First-principles data

When a freestanding sheet of WSSe [Cm] (2L) is calculated with DFT (LDA), the VBM depth below vacuum is 5.0 eV.

When a freestanding sheet of GeP [C2/m] (1 layer thick) is calculated with optB86b-vdW, the VBM depth below vacuum is 5.7 eV.

We ran HSE06@PBE on the (10-10) facet of wurtzite GaP [P63mc] (film thickness 10.1 Å) and found that its VBM depth below vacuum is 5.7 eV. Experimentally, GaP (F-43m) has an ionisation energy of 5.86 eV.

We ran PBE+D3(BJ) on the (001) facet of ordered Sn0.5Ge0.5O2 [P-421m] (film thickness 18.3 Å) and found that its VBM depth below vacuum is 5.7 eV.